DFT-r2SCAN gives the H_i–H_i complex in m-hafnium dioxide (charge 0, C1 symmetry, local vibrational mode: the 3rd highest of 4, a rattling of H2 mixed with its rotation, which is far from harmonic) a harmonic wavenumber of 1073 cm-1.
r²SCAN with semicore states predicts that a Ga atom (bonded to 4 O at 1.87 to 1.91 Å) in amorphous Ga2O3 (defect-free, quenched sample 4) (remark: such values missed their lab check; a learned potential made the glass) has a quadrupole coupling C_Q of ⁷¹Ga of -19.9 MHz.
r²SCAN+rVV10 gives a 5-layer stack of MoS2 in AbA BcB CaC AcA CbC stacking (site letters run upward through the stack, cations lowercase and anions uppercase) a spacing between the facing atomic planes of layers 1 and 2 (from the bottom) of 3.100 Å, a spacing between the facing atomic planes of layers 2 and 3 (from the bottom) of 3.091 Å, a spacing between the facing atomic planes of layers 3 and 4 (from the bottom) of 3.110 Å and a spacing between the facing atomic planes of layers 4 and 5 (from the bottom) of 3.101 Å.
HSE06-D3(BJ)//r²SCAN+rVV10 gives the etch step F2(g) → F (near the surface, with no covalent bond to it) + F (on the site's own Si), with none of the surface's bonds parted, where F isn't free, but shares its unpaired electron with O, 2.1 Å away (the first reaction of F2 near the Si-O back bond of (*O)3SiF) on α-cristobalite SiO2(101) with 4.9 single silanols per nm² (1.63 nm² cell) (remark: not checked against measurements) an adsorption energy before reaction (negative if bound) of -0.06 eV.
PBEsol + Landauer transport gives Mg at the Σ11 STGB (boundary plane (113), tilt axis [1-10]) in fcc Ir (replacing Ir, 1.17 solute atoms per nm²) (remark: the same calculation in r2SCAN missed its lab check on pure metals' clean boundaries; may not be converged) a specific resistance added to the clean boundary's of 0.093 fΩ m², a specific resistance of 0.372 fΩ m², a mean electron reflection probability of 43.3 % and a Landauer conductance per area of 1.164 ×10¹⁵ S/m².
scalar-relativistic MP2 predicts that the indium–osmium neutral-atom pair in isolation (lowest state found, E(AB) − E(A) − E(B)) (remark: not checked against measurements; lacks spin-orbit coupling, which matters here) has an interaction energy (1.1 Å apart) of 184.0 eV, an interaction energy (1.2 Å apart) of 119.7 eV, an interaction energy (1.3 Å apart) of 77.96 eV, an interaction energy (1.4 Å apart) of 50.61 eV, an interaction energy (1.6 Å apart) of 21.08 eV and an interaction energy (1.8 Å apart) of 7.849 eV.
DFT-r2SCAN gives polar Pca2₁ HfO2 with cation-site fractions of 3.12% In and 3.12% Nb (all stresses relaxed to zero, one SQS model Hf30InNbO64, homogeneous (not domain-wall) switching with polar and spacer layers swapped) (remark: the same calculation in r2SCAN+rVV10 missed its lab check; real films switch at far lower fields) an intrinsic coercive field from the path's steepest slope (forward) of 19.1 MV/cm and an intrinsic coercive field from the path's steepest slope (backward) of 17.9 MV/cm.
RPBE//rev-vdW-DF2 predicts that *MoO(OH)N + *H → *MoON + *H2O over Mo/N-terminated β-phase Mo2N(001) (remark: the saddle is only one stage's, and another may be higher; DFT didn't follow the whole path) has an activation barrier from the separately adsorbed reactants of 1.72 eV.
DFT-r2SCAN gives Ru substituting for Al at the (211) twin boundary in θ-CuAl2 (substituting for Al 0.6 Å from the boundary plane, one solute atom per 0.74 nm²) (remark: not checked against measurements) a segregation energy from a substitutional site in bulk CuAl2 (negative if bound) of -1.12 eV.
r²SCAN-D4//ωB97X-D3(BJ) gives an intermediate in the gas-phase exchange of ligands between BCl3 and AlH3 to give BHCl2 and AlH2Cl (total spin 0, having both the existing and the new bonds) (remark: not checked against measurements) an enthalpy at 298 K relative to the separated reactants of -106.0 kJ/mol.
ωB97X-D3(BJ) predicts that the reactant complex of the gas-phase abstraction Ru(C2H5)Cp(CO)2 + CH3 → Ru(CH3CH)Cp(CO)2 + CH4 (doublet) has an entropy at 298 K and 1 bar relative to the separated reactants of -96.4 J/(mol K), a total Hirshfeld charge on the first reactant's atoms of -0.01 e and a net spin population on the first reactant's atoms of 0.04.
DFT-PBEsol predicts that the close-packed ledge of type A, with a fourfold microfacet, on (111)-oriented surfaces of metallic rhodium in Fm-3m (non-reconstructed (112) vicinal slab, 1 ML step height, 6.2 Å terrace width) has a lowering of the step energy by relaxation (per period) of 69 meV, a number of missing neighbours per period (within 3.20 Å, beyond the terraces') of 2, a step period of 2.67 Å and a step height of 2.18 Å.
optB88-vdW//r²SCAN+rVV10 predicts that methylsilane adsorbed on 2×1-reconstructed Ge(100) with both atoms of each dimer terminated by one H apiece (1.28 nm² supercell) (remark: not checked against measurements) has a molecular adsorption energy (negative if bound) of -0.32 eV.
r²SCAN ΔSCF gives the C_Si–H_i complex in β-silicon nitride (charge -3, atom: C with 1 H at 1.07 Å, 2 N at 1.51 to 1.53 Å and 1 Si at 2.00 Å, part of the defect) (remark: such values missed their lab check) a core-level C 1s binding-energy shift (relative to C on Si's site at charge 0) of -6.37 eV, an initial-state part of the C 1s shift (relative to C on Si's site at charge 0) of -6.51 eV and a final-state (screening) part of the C 1s shift (relative to C on Si's site at charge 0) of 0.14 eV.
DFT-r2SCAN gives an O atom (bonded to 3 In; 2.83 Å from the defect) at an O vacancy (charge +2; the missing O was bonded to 3 In; nearest metals In at 2.3 Å, In at 2.3 Å, In at 2.5 Å, In at 3.1 Å and In at 3.2 Å) in amorphous oxide with a metal composition of In:Ga:Zn = 10:1:1 (remark: such values missed their lab check; a learned potential made the glass) a quadrupole coupling C_Q of ¹⁷O of 4.98 MHz and a field-gradient asymmetry η of 0.80.
ωB97M-V//ωB97X-D3(BJ) gives the gas-phase dissociative ionization e⁻ + MgCl(SH) → Mg(SH)⁺ + Cl + 2 e⁻ (remark: not checked against measurements) a thermochemical threshold energy at 0 K of 12.02 eV.